First-principles data

- (001) intermetallic Ir₂Pt surface (Cmcm), film 9.6 angstroms in thickness: GGA-PBEsol density of states within about 0.2 eV of the Fermi level 1.347 states/eV per atom
- (001) intermetallic Pd₃AgZn surface (C2/m), film 14.1 angstroms in thickness: r²SCAN density of states within about 0.2 eV of the Fermi level 0.367 states/eV per atom
- titanium niobium oxide TiNbO₄, (110)-cut slab, ~7 Å thick ({100} of the parent tetragonal lattice): HSE density of states within about 0.2 eV of the Fermi level 0.129 states/eV per atom
- AuAl (Pnma), (100) surface, 9.3 Å film: v2-sregTM (remark: doubtful) density of states within about 0.2 eV of the Fermi level 0.425 states/eV per atom